First-principles data

[r2SCAN shifted to the HSE06 gap] orthorhombic Eu(SeO₃)Cl (space group Pnma): calculated absorption edge offset above Eg = 0.01 eV, E_onset (direct absorption, α = 10/μm) = 2.75 eV, 589 nm absorption coefficient due to k-conserving transitions = 0.00 per μm, photovoltaic efficiency limit of a 0.5 μm film from direct optical transitions = 8.3 %
[r2SCAN shifted to the HSE06 gap] orthorhombic Cs₄KPu₃O₁₂ (space group Immm): calculated absorption edge offset above Eg = 0.14 eV, E_onset (direct absorption, α = 10/μm) = 2.40 eV, 589 nm absorption coefficient due to k-conserving transitions = 0.00 per μm, photovoltaic efficiency limit of a 0.5 μm film from direct optical transitions = 14.9 %
[r2SCAN+U shifted to the HSE06 gap] MgNiNpO6 (space group C2/c): calculated absorption edge offset above Eg = 0.12 eV, E_onset (direct absorption, α = 10/μm) = 2.62 eV, 589 nm absorption coefficient due to k-conserving transitions = 0.00 per μm, photovoltaic efficiency limit of a 0.5 μm film from direct optical transitions = 13.2 %
[r2SCAN+rVV10 shifted to the HSE06 gap] SrInPuBr6 (space group P-31c): calculated absorption edge offset above Eg = 0.21 eV, E_onset (direct absorption, α = 10/μm) = 4.97 eV, 589 nm absorption coefficient due to k-conserving transitions = 0.00 per μm, photovoltaic efficiency limit of a 0.5 μm film from direct optical transitions = 4.5 %
[r2SCAN+rVV10 shifted to the HSE06 gap] rhombohedral Tl₃In₃SnBr₈ (space group R3̄m): calculated absorption edge offset above Eg = 0.18 eV, E_onset (direct absorption, α = 10/μm) = 3.29 eV, 589 nm absorption coefficient due to k-conserving transitions = 0.00 per μm, photovoltaic efficiency limit of a 0.5 μm film from direct optical transitions = 14.6 %
[r2SCAN+rVV10 shifted to the HSE06 gap] monoclinic K₃Ac₂NpS₆ (space group C2/m): calculated absorption edge offset above Eg = 0.06 eV, E_onset (direct absorption, α = 10/μm) = 4.32 eV, 589 nm absorption coefficient due to k-conserving transitions = 0.00 per μm, photovoltaic efficiency limit of a 0.5 μm film from direct optical transitions = 14.7 %
[r2SCAN shifted to the HSE06 gap] GaMoSbO6 (space group P42nm): calculated absorption edge offset above Eg = 0.13 eV, E_onset (direct absorption, α = 10/μm) = 2.07 eV, 589 nm absorption coefficient due to k-conserving transitions = 16 per μm, photovoltaic efficiency limit of a 0.5 μm film from direct optical transitions = 20.0 %
[r2SCAN shifted to the HSE06 gap] Cu2O(PO4) (space group Pnnm): calculated absorption edge offset above Eg = 0.01 eV, E_onset (direct absorption, α = 10/μm) = 1.63 eV, 589 nm absorption coefficient due to k-conserving transitions = 39 per μm, photovoltaic efficiency limit of a 0.5 μm film from direct optical transitions = 30.7 %